Calculated properties

CaSiTeO6 in P-6c2 was studied in MACE-MPA-0 (machine-learned potential), where its shear modulus (Hill average) equals 51.76 GPa, its Young's modulus (Hill average) equals 135.0 GPa, its elastic constant C11 equals 265.4 GPa, its elastic constant C12 equals 111.8 GPa, its elastic constant C13 equals 43.38 GPa and its elastic constant C33 equals 160.7 GPa.
BiBr3 in C2/m was studied in rev-vdW-DF2, where its theoretical smallest direct gap equals 2.572 eV.